According to PET-OMat-S+D3(BJ) (machine-learned potential), GeBiTe2Se (C2) (+1% biaxial strain in the (001) plane, other dimensions held) (remark: without LO-TO splitting) has a highest zone-center phonon of 290 cm-1.
According to GGA-PBEsol, L12 MnNi₃ (+1% [001] uniaxial strain) (remark: without LO-TO splitting) has a highest zone-center phonon of 300 cm-1.
At the GGA-PBEsol level, hexagonal Ti₄GaSiC₂ (P6̄m2) (remark: without LO-TO splitting) shows a highest zone-center phonon of 658 cm-1.
According to EAM (force field), tetragonal Ti₃Cu₄ (I4/mmm) (+1% [001] uniaxial strain, lateral dimensions fixed) (remark: doubtful: it relaxed to a cell whose proportions differ from the given one's by over 8%; without LO-TO splitting) has a highest zone-center phonon of 270 cm-1.
At the r²SCAN+rVV10 level, trigonal Mo₂SnS₆ (P3̄m1) (remark: without LO-TO splitting) shows a highest zone-center phonon of 405 cm-1.
According to MACE-MPA-0 (machine-learned potential), tetragonal AuHg₂BSe₄ (I4̄) (remark: without LO-TO splitting) has a highest zone-center phonon of 462 cm-1.
According to SG4, trigonal ordered Mg₀.₅Hg₀.₅Te (P3m1) (remark: without LO-TO splitting) has a highest zone-center phonon of 244 cm-1.
According to r²SCAN+D3(BJ), trigonal ordered Hf₀.₅Zr₀.₅SeTe (P3̄m1) (+1% biaxial strain parallel to (0001)) (remark: without LO-TO splitting) has a highest zone-center phonon of 230 cm-1.